First-principles data

dimerized Si(100)-(2×1) surface saturated with one H atom per dimer atom, SiH3Cl adsorbed, A = 1.18 nm², P = 10 Pa by transition-state theory on HSE06-D3(BJ)//r2SCAN+rVV10 (remark: not checked against measurements) → log10 of the equilibrium fractional coverage by the intact molecule, ignoring reactions (250 °C) -8.2
clean W(110) surface, H2 adsorbed on a full inhibitor layer of trimethoxy(propyl)silane (bound by Si(nPr)(OMe)3 → SiC5H13O2* + CH2O* + ½ H2; 2.0 per nm²), A = 1.48 nm², P = 10 Pa by transition-state theory on r2SCAN+rVV10 (remark: this method missed its lab check on layers' densities and losses; the reference surface relaxed to a lower form) → log10 of the equilibrium fractional coverage by the intact molecule, ignoring reactions (250 °C) -6.8
amorphous Ta<sub>2</sub>O<sub>5</sub> surface bearing 4.7 OH groups per nm², tricarbonyl(1,3-cyclohexadiene)ruthenium adsorbed, A = 1.27 nm², P = 10 Pa by transition-state theory on ωB97M-V//r2SCAN+rVV10 (remark: not checked against measurements; one patch of a glass that a learned potential made; the slab has a lower form) → log10 of the equilibrium fractional coverage by the intact molecule, ignoring reactions (250 °C) -4.1
(2×1)-reconstructed Si<sub>0.5</sub>Ge<sub>0.5</sub>(100) with each dimer atom capped by one H, AsH3 adsorbed, A = 1.22 nm², P = 10 Pa by transition-state theory on HSE06-D3(BJ)//r2SCAN+rVV10 (remark: not checked against measurements; one random arrangement of the alloy) → log10 of the equilibrium fractional coverage by the intact molecule, ignoring reactions (250 °C) -7.6
bare TiN(100), tricarbonyl(trimethylenemethane)ruthenium adsorbed on a full inhibitor layer of CF3COOH (bound by CF3COOH → C2O2F3* + ½ H2; 5.6 per nm²), 1.78 nm² cell, gas at 10 Pa by transition-state theory on r2SCAN+rVV10 (remark: not checked against measurements; its electronic state is in doubt; with estimated vibrations) → log10 of the equilibrium fractional coverage by the intact molecule, ignoring reactions (250 °C) -11.6
amorphous Al<sub>2</sub>O<sub>3</sub> surface bearing 7.2 OH groups per nm², bis(ethylbenzene)molybdenum adsorbed on a full inhibitor layer of ethanol (bound by EtOH + OH* → C2H5O* + H2O; 5.4 per nm²), A = 1.11 nm², P = 10 Pa by transition-state theory on HSE06-D3(BJ)//r2SCAN+rVV10 (remark: not checked against measurements; crowded by its periodic images; one patch of a glass that a learned potential made; the slab has a lower form; with estimated vibrations) → log10 of the equilibrium fractional coverage by the intact molecule, ignoring reactions (250 °C) -7.9
non-crystalline Si<sub>3</sub>N<sub>4</sub> with 4.3 surface NH<sub>2</sub> and 4.3 surface NH per square nanometer, MoCl5 adsorbed on a full inhibitor layer of CF3COOH (bound by CF3COOH + NH2* → C2O2F3* + NH3; 3.4 per nm²), A = 1.16 nm², P = 10 Pa by transition-state theory on HSE06-D3(BJ)//r2SCAN+rVV10 (remark: not checked against measurements; one patch of a glass that a learned potential made; the slab has a lower form; with estimated vibrations) → log10 of the equilibrium fractional coverage by the intact molecule, ignoring reactions (400 °C) -8.7
amorphous HfO<sub>2</sub> surface bearing 6.7 OH groups per nm², dichlorobis(cyclopentadienyl)hafnium adsorbed on a full inhibitor layer of bis(dimethylamino)dimethylsilane (bound by SiMe2(NMe2)2 + H* → SiC4H12N* + C2H7N; 1.7 per nm²), less one molecule per cell,, A = 1.19 nm², P = 10 Pa by transition-state theory on HSE06-D3(BJ)//r2SCAN+rVV10 (remark: not checked against measurements; one patch of a glass that a learned potential made; with estimated vibrations) → log10 of the equilibrium fractional coverage by the intact molecule, ignoring reactions (250 °C) -0.1
clean Cu(111) surface, HfCl4 adsorbed on a full inhibitor layer of hexafluoroacetylacetone (enol) (bound by Hhfac → C5HO2F6* + ½ H2; 2.7 per nm²), A = 1.48 nm², P = 10 Pa by transition-state theory on optB88-vdW//r2SCAN+rVV10 (remark: not checked against measurements; with estimated vibrations) → log10 of the equilibrium fractional coverage by the intact molecule, ignoring reactions (250 °C) -8.5
amorphous TiO2 with 4.1 OH per nm², HfI4 adsorbed, 1.46 nm² cell, gas at 10 Pa by transition-state theory on ωB97M-V//r2SCAN+rVV10 (remark: not checked against measurements; one patch of a glass that a learned potential made) → log10 of the equilibrium fractional coverage by the intact molecule, ignoring reactions (250 °C) 0.0
clean Ru(0001) surface, tricarbonyl(trimethylenemethane)ruthenium adsorbed, A = 1.01 nm², P = 10 Pa by transition-state theory on rev-vdW-DF2//r2SCAN+rVV10 (remark: this method missed its lab check on desorption; the adsorbed molecule has a nearly broken bond) → log10 of the equilibrium fractional coverage by the intact molecule, ignoring reactions (250 °C) 0.0
O-bound tris(dimethylamido)molybdenum fragment from the reaction of Mo(NMe2)4 with surface O-H (byproduct HNMe2) on amorphous SiO<sub>2</sub> having 4.1 OH per nm², H2 adsorbed, A = 1.45 nm², P = 10 Pa by transition-state theory on HSE06-D3(BJ)//r2SCAN+rVV10 (remark: not checked against measurements; one patch of a glass that a learned potential made; the adsorbed molecule has a nearly broken bond; the slab has a lower form) → log10 of the equilibrium fractional coverage by the intact molecule, ignoring reactions (250 °C) -12.6
hydroxylated (-111) surface of monoclinic ZrO<sub>2</sub>, with 4.5 bridging OH groups per nm², tricarbonyl(trimethylenemethane)ruthenium adsorbed on a full inhibitor layer of acetylacetone (enol) (bound by Hacac + OH* → C5H7O2* + H2O; 3.0 per nm²), less one molecule per cell,, A = 1.33 nm², P = 10 Pa by transition-state theory on ωB97M-V//r2SCAN+rVV10 (remark: not checked against measurements; the reference layer relaxed to a lower form; with estimated vibrations) → log10 of the equilibrium fractional coverage by the intact molecule, ignoring reactions (250 °C) -7.9
bare Mo(110), bis(ethylcyclopentadienyl)ruthenium adsorbed on a full inhibitor layer of (dimethylamino)trimethylsilane (bound by SiMe3(NMe2) → SiC5H14N* + ½ H2; 2.0 per nm²), 1.54 nm² cell, gas at 10 Pa by transition-state theory on optB88-vdW//r2SCAN+rVV10 (remark: not checked against measurements; the adsorbed precursor has a lower state, perhaps behind a barrier; with estimated vibrations) → log10 of the equilibrium fractional coverage by the intact molecule, ignoring reactions (250 °C) -6.1
clean (001) surface of C54-TiSi<sub>2</sub>, MoCl5 adsorbed on a full inhibitor layer of butanethiol (bound by BuSH → C4H9S* + H*; 5.1 per nm²), less one molecule per cell,, A = 1.57 nm², P = 10 Pa by transition-state theory on optB88-vdW//r2SCAN+rVV10 (remark: not checked against measurements; the slab has a lower form; with estimated vibrations) → log10 of the equilibrium fractional coverage by the intact molecule, ignoring reactions (400 °C) -0.4
amorphous WO<sub>3</sub> slab with a surface OH density of 4.1 per nm², modeling the native oxide on tungsten, butylphosphonic acid adsorbed, A = 1.46 nm², P = 10 Pa by transition-state theory on rev-vdW-DF2//r2SCAN+rVV10 (remark: not checked against measurements; one patch of a glass that a learned potential made) → log10 of the equilibrium fractional coverage by the intact molecule, ignoring reactions (250 °C) -0.6
a-MoO<sub>3</sub> surface (4.1 OH nm⁻²) representing the native oxide of molybdenum, tetrakis(dimethylamido)hafnium adsorbed on a full inhibitor layer of ethanol (bound by EtOH + OH* → C2H5O* + H2O; 3.4 per nm²), less one molecule per cell,, A = 1.46 nm², P = 10 Pa by transition-state theory on rev-vdW-DF2//r2SCAN+rVV10 (remark: not checked against measurements; a structure isn't fully relaxed; its electronic state is in doubt; one patch of a glass that a learned potential made; with estimated vibrations) → log10 of the equilibrium fractional coverage by the intact molecule, ignoring reactions (250 °C) -0.5